At the CCSD(T)//ωB97X-D3(BJ) level, the gas-phase dissociative electron attachment e⁻ + SeOCl → SeO⁻ + Cl (remark: not checked against measurements) shows a thermochemical threshold energy at 0 K of 0.81 eV.
According to ωB97M-V//ωB97X-D3(BJ), the gas-phase dissociative electron attachment e⁻ + Me2NNH2 → NMe2 + NH2⁻ (parent molecule: 1,1-dimethylhydrazine) (remark: not checked against measurements) has a thermochemical threshold energy at 0 K of 1.92 eV.
At the B2GP-PLYP-D3(BJ)//ωB97X-D3(BJ) level, the appearance of H⁺ from gaseous SnH2(PH3) under electron impact (co-products: SnH(PH3) + 2 e⁻) (remark: not checked against measurements) shows a thermochemical threshold energy at 0 K of 16.16 eV.
At the PBE0-D3(BJ)//ωB97X-D3(BJ) level, the TiCl⁻ + O dissociation channel of electron attachment to an isolated TiOCl molecule (remark: not checked against measurements) shows a thermochemical threshold energy at 0 K of 5.76 eV.
At the PBE0-D3(BJ)//ωB97X-D3(BJ) level, the gas-phase ion-pair formation e⁻ + RhI(CO)3 → Rh(CO)3⁺ + I⁻ + e⁻ (remark: not checked against measurements) shows a thermochemical threshold energy at 0 K of 7.27 eV.
According to r2SCAN-D4//ωB97X-D3(BJ), electron-impact cracking of HCOOH gas to HCO⁺ + OH + 2e⁻ (parent molecule: formic acid) has a thermochemical threshold energy at 0 K of 12.99 eV.
At the r2SCAN-D4//ωB97X-D3(BJ) level, the gas-phase ion-pair formation e⁻ + CoEt(CO)3 → CoEt(CO)2⁻ (rearranged) + CO⁺ + e⁻ (remark: not checked against measurements; the double hybrid and the other functionals disagree) shows a thermochemical threshold energy at 0 K of 14.29 eV.
At the PBE0-D3(BJ)//ωB97X-D3(BJ) level, the gas-phase dissociative ionization e⁻ + HfF4(SMe2) → HfF3(SMe2)⁺ + F + 2 e⁻ (remark: not checked against measurements) shows a thermochemical threshold energy at 0 K of 12.47 eV.